Calculated properties

O_i in a-InGaZnO4 (quench rate 270 K/ps), at a site where it rests at charge 0 as a peroxide ion, with O bonded to Zn at 2.01 Å, Zn at 2.05 Å, In at 2.34 Å, and O bonded to Zn at 2.06 Å, Ga at 2.14 Å / r²SCAN (remark: a learned potential made the glass; not checked against measurements, and a related check on crystals missed; the RPA puts such levels lower in energy; one site in one model; includes a lasting rearrangement of the glass) / (0/−2) charge transition level below the CBM: 0.83 eV
a-InGaZnO (In:Ga:Zn = 2:3:1) with one O atom replaced by N, original O-site coordination: 1 Ga + 3 In at 1.98, 2.14, 2.20 and 2.28 Å, respectively / r²SCAN (remark: a learned potential made the glass; not checked against measurements, and a related check on crystals missed; a single hole may be bound too weakly; one site in one model) / (+1/0) charge transition level below the CBM: -0.25 eV / (+1/0) charge transition level above the VBM: 1.60 eV